DFT results

crystal; symmetry; case; functional; remark; result
lead-doped InAs (F-43m) with a dopant concentration of 5.6×10²⁰ atoms/cm³ (3.12% of the indium replaced); -; periodic array of neutral dopants, at the undoped r2SCAN+rVV10 lattice, no spin-orbit coupling; TASK on r²SCAN geometries; not checked against measurements; calculated undoped host band gap 0.654 eV
O transfer to the surface (MoO2Br2* → MoOBr2* + O*) on the Si-terminated (112) slab of tetragonal MoSi2 with a preadsorbed Cl layer of 8.1 atoms nm⁻²; -; 1.24 nm² cell; r²SCAN+rVV10//rev-vdW-DF2; "the same calculation in rev-vdW-DF2 missed its lab check on clean surfaces' barriers; the layer has a lower arrangement that the search missed; the surface itself rearranges; the layer rearranges into a higher form than its reference, and a lower one may exist; may include a further rebuilding of the surface; any barrier to entering the layer is left out; the top lies below the separated reactants or products"; Ea,app (from the gas-phase reactant) -1.24 eV
HfO2(-111) in its monoclinic phase, terminated by 2.3 terminal and 2.3 bridging OH per square nanometre, with HCl then added at 0.8 per square nanometre; -; recoil ejection of HfCl from the surface, kick along the outward normal to the group HfCl as a whole, which has 6 Hf-O bonds to the surface and whose Hf lies 2.41 Å below the highest atom, 1.31 nm² cell at 0 K; PBEsol on r²SCAN geometries; not checked against measurements; frozen-fragment dissociation energy for loss of neutral HfCl 21.14 eV
isolated Ni adatom on free-standing single-layer antimonene (β phase); -; -; rev-vdW-DF2; "depends on the cell's size; such values missed their lab check"; "(+/0) level relative to the valence band maximum -0.17 eV; donor ionization energy (+/0) 1.40 eV; ε(+1/0) vs. vacuum -5.13 eV"
Si3N4 on (001)-oriented Si; -; "N atom (bonded to 2 Si at 1.62 to 1.68 Å with an angle of 132°; 4.0 Å from the defect's centre; 0.4 Å into the amorphous Si3N4 from the interface) at a Si vacancy (charge 0; 2.5 Å into the Si from the interface) in a stack"; PBEsol ΔSCF on HSE06 geometries; "atoms' shifts narrowly missed their lab check; one small model of the interface; atoms move off their sites"; "core-level shift (CLS) of N 1s from its mean binding energy inside the pristine (defect-free) amorphous Si3N4 -1.55 eV; N 1s core-level shift in the initial-state approximation, relative to the average for atoms inside the amorphous Si3N4 in the absence of the defect -0.63 eV; final-state shift ΔEFS(N 1s) vs. the mean line inside a-Si3N4 without the defect -0.92 eV"
wurtzite AlN; P63mc; B on Al's site next to Be on Al's site, charge 0, spin 1/2, about C1 symmetry, nucleus: B with 4 N at 1.60 to 1.67 Å, part of the defect, 1.6 Å from the atom with the most spin; HSE06; -; "CQ(¹¹B) 0.31 MHz; electric field gradient asymmetry parameter 0.50; local spin population from Voronoi analysis -0.012 electrons; integrated s spin density inside the atomic PAW sphere -0.005 electrons; p-orbital spin population in the atom's PAW sphere -0.015 electrons"
non-crystalline In-Zn oxide of metal composition In:Zn = 5:1; -; "O atom (bonded to 4 In; 3.28 Å from the defect) at an O vacancy holding one H (charge +1; as H on metal; the missing O was bonded to 1 In and 2 Zn; nearest metals Zn at 1.8 Å, Zn at 1.9 Å, In at 2.0 Å, In at 3.2 Å and In at 3.7 Å)"; HSE06 on r²SCAN geometries; "such values missed their lab check; a learned potential made the glass"; oxygen-17 quadrupolar coupling C_Q 3.41 MHz
an O vacancy near the interface of GeO2 on Ge(001); -; 1.9 Å into the amorphous GeO2 from interface 1, total charge 0, reaction: Ge-Ge + HF → Ge-F + H-Ge; RPBE + transition-state theory with a kT/h prefactor; "one path at one site in one model; an end point may not be fully relaxed; the products have a lower arrangement; not checked against measurements"; "log10 of the backward rate constant in s⁻¹, including ZPE correction, at 125 °C 2.4; log10 of the backward rate constant in s⁻¹, including ZPE correction, at 400 °C 6.9"